{"compound": "a 4-layer stack of GaSe in AbbA BccB CbbC AccA stacking", "system": "sites lettered from the bottom, anions in capitals", "method": "HSE06 on r2SCAN+rVV10 geometries", "remark": "not checked against measurements", "valence band maximum relative to the vacuum above (at 0.08 of the way from Γ to M) [eV]": -5.724, "share of the valence band maximum on layer 1 from the bottom [%]": 14, "share of the valence band maximum on layer 2 from the bottom [%]": 36, "share of the valence band maximum on layer 3 from the bottom [%]": 36, "share of the valence band maximum on layer 4 from the bottom [%]": 14, "conduction band minimum relative to the vacuum above (at Γ) [eV]": -3.595}